First-principles data

| compound | symmetry | system | method | mass-weighted atomic displacement between the relaxed -1 and -2 charge states [amu^½ Å] | largest atomic displacement between the -1 and -2 charge states [Å] |
|---|---|---|---|---|---|
| polar orthorhombic HfO2 | #29 | O-site vacancy, on the O site with 4 Hf neighbours at a mean 2.18 Å, net spin 1 μB at charge -1 and 0 μB at charge -2 | r²SCAN | 2.45 | 0.13 |